DFT results

At the PBEsol level, Co diffusion along the coincidence-site-lattice interface between Ru(0001) and Ti-terminated TiN(111) (surface cell ratio 16:13, misorientation 13.9°, ε1 = 0.3% and ε2 = 0.3% in TiN) (remark: the same calculation in r2SCAN missed its lab check; an idealized interface) shows an activation energy including any defect formation (along [2-1-10]) of 4.42 eV, an activation energy including any defect formation (along [01-10]) of 4.42 eV, an activation energy in the easiest direction minus the bulk's of -0.78 eV and an activation energy in the easiest direction minus the bulk's, plus the segregation energy of -1.20 eV.
At the PBEsol level, Mg diffusion along the coincidence interface of Cu(111) with Ti-terminated TiN(111) (matched at 4:3 surface cells, rotated by 30°, TiN strained by -2.4% and -2.4%) (remark: the same calculation in r2SCAN missed its lab check; an idealized interface) shows an activation energy including any defect formation (along [-101]) of 1.56 eV, an activation energy including any defect formation (along [1-21]) of 1.56 eV, an activation energy in the easiest direction minus the bulk's of -0.32 eV and an activation energy in the easiest direction minus the bulk's, plus the segregation energy of -0.34 eV.
According to RPBE, Re diffusion along the (10-11)[1-210] symmetric tilt grain boundary in hcp Ru (remark: the same calculation in r2SCAN missed its lab check) has an activation energy including any defect formation (along [1-210]) of 3.69 eV, an activation energy including any defect formation (along [10-1-2]) of 4.26 eV, an activation energy in the easiest direction minus the bulk's of -1.26 eV and an activation energy in the easiest direction minus the bulk's, plus the segregation energy of -1.32 eV.
At the PBEsol level, Al diffusion along the coincidence interface of Ir(111) with Si-terminated 3C-SiC(111) (surface cell ratio 4:3, misorientation 30°, ε1 = 1.9% and ε2 = 1.9% in SiC) (remark: the same calculation in r2SCAN missed its lab check; an idealized interface) shows an activation energy including any defect formation (along [-101]) of 4.34 eV, an activation energy including any defect formation (along [1-21]) of 4.34 eV, an activation energy in the easiest direction minus the bulk's of -0.10 eV and an activation energy in the easiest direction minus the bulk's, plus the segregation energy of -0.39 eV.
According to RPBE, diffusive transport of fluorine along the Σ3[1-10](111) symmetric tilt GB in iridium (fcc) (remark: the same calculation in r2SCAN missed its lab check) has an activation energy including any defect formation (along [1-10]) of 2.38 eV, an activation energy including any defect formation (along [11-2]) of 2.38 eV, an activation energy in the easiest direction minus the bulk's of -0.43 eV and an activation energy in the easiest direction minus the bulk's, plus the segregation energy of -0.68 eV.
At the RPBE level, germanium diffusion along the CSL heterointerface of Rh(111) and O-terminated low-quartz SiO2(0001) (surface cell ratio 13:4, misorientation 13.9°, ε1 = -1.5% and ε2 = -1.5% in SiO2) (remark: the same calculation in r2SCAN missed its lab check; an idealized interface; metastable, as the host can rebuild around the defect) shows an activation energy including any defect formation (along [-101]) of 1.89 eV, an activation energy including any defect formation (along [1-21]) of 1.89 eV, an activation energy in the easiest direction minus the bulk's of -0.97 eV and an activation energy in the easiest direction minus the bulk's, plus the segregation energy of -1.74 eV.
According to RPBE, Ti diffusion along the Σ9 (221)[1-10] symmetric tilt grain boundary in fcc Al (remark: the same calculation in r2SCAN missed its lab check) has an activation energy including any defect formation (along [1-10]) of 1.18 eV, an activation energy including any defect formation (along [11-4]) of 1.37 eV, an activation energy in the easiest direction minus the bulk's of -0.88 eV and an activation energy in the easiest direction minus the bulk's, plus the segregation energy of -0.80 eV.
At the r2SCAN level, Cu diffusion along the coincidence interface of Ru(0001) with N-terminated WC-type TaN(0001) (matched at 16:13 surface cells, rotated by 13.9°, TaN strained by 2.2% and 2.2%) (remark: this method missed its lab check; an idealized interface; not relaxed in its magnetic state) shows an activation energy including any defect formation (along [2-1-10]) of 2.54 eV, an activation energy including any defect formation (along [01-10]) of 2.54 eV, an activation energy in the easiest direction minus the bulk's of -2.20 eV and an activation energy in the easiest direction minus the bulk's, plus the segregation energy of -3.10 eV.
According to PBEsol, S diffusion along the Σ27 (115)[1-10] symmetric tilt grain boundary in fcc Cu (remark: the same calculation in r2SCAN missed its lab check) has an activation energy including any defect formation (along [1-10]) of 0.91 eV, an activation energy including any defect formation (along [55-2]) of 1.25 eV, an activation energy in the easiest direction minus the bulk's of -0.70 eV and an activation energy in the easiest direction minus the bulk's, plus the segregation energy of -1.03 eV.
At the PBEsol level, Ge diffusion along the Σ11 (113)[1-10] symmetric tilt grain boundary in fcc Rh (remark: the same calculation in r2SCAN missed its lab check) shows an activation energy including any defect formation (along [1-10]) of 2.63 eV, an activation energy including any defect formation (along [33-2]) of 3.25 eV, an activation energy in the easiest direction minus the bulk's of -0.81 eV and an activation energy in the easiest direction minus the bulk's, plus the segregation energy of -1.13 eV.
According to RPBE, O diffusion along the coincidence interface of Cu(111) with O-terminated α-quartz SiO2(0001) (surface cell ratio 4:1, misorientation 0°, ε1 = 2.8% and ε2 = 2.8% in SiO2) (remark: the same calculation in r2SCAN missed its lab check; an idealized interface) has an activation energy including any defect formation (along [-101]) of 0.89 eV.
According to PBEsol, O diffusion along the coincidence interface of Mo(110) with N-terminated TiN(111) (matched at 14:13 surface cells, rotated by 0.8°, TiN strained by 0.2% and -2.7%) (remark: the same calculation in r2SCAN missed its lab check; an idealized interface) has an activation energy including any defect formation (along [-111]) of 1.70 eV and an activation energy including any defect formation (along [1-12]) of 1.70 eV.